Simulation summary

DFT (r2SCAN) gives an O atom (bonded to 1 Ga and 3 Zn; 3.34 Å from the defect) at an O vacancy holding one H (charge -1; as H on metal; the missing O was bonded to 3 In and 1 Ga; nearest metals Zn at 1.4 Å, In at 1.8 Å, In at 2.3 Å, Ga at 3.0 Å and Ga at 3.5 Å) in amorphous InGaZnO4 of low density (5.53 g/cm³) (remark: such values missed their lab check; a learned potential made the glass; metals trap two of the electrons, and in HSE06 such forms are almost never as stable as charge +1; includes a lasting rearrangement of the glass) a quadrupole coupling C_Q of ¹⁷O of 2.86 MHz and a field-gradient asymmetry η of 0.57.